Simulation summary

* V$_5$Al (Cmmm): r²SCAN+D3(BJ)-ATM density of states within about 0.2 eV of the Fermi level 0.887 states/eV per atom
* TaWRu$_6$ (P4/mmm): BEEF-vdW density of states within about 0.2 eV of the Fermi level 1.117 states/eV per atom
* ZnScSe$_2$ (R$\bar{3}$m), constrained to the MgScSe$_2$ lattice: HISS density of states within about 0.2 eV of the Fermi level 0.383 states/eV per atom, mean Fermi velocity 4.157 10⁵ m/s
* NbTe$_2$ (R3m): optPBE-vdW density of states within about 0.2 eV of the Fermi level 1.030 states/eV per atom, mean Fermi velocity 2.346 10⁵ m/s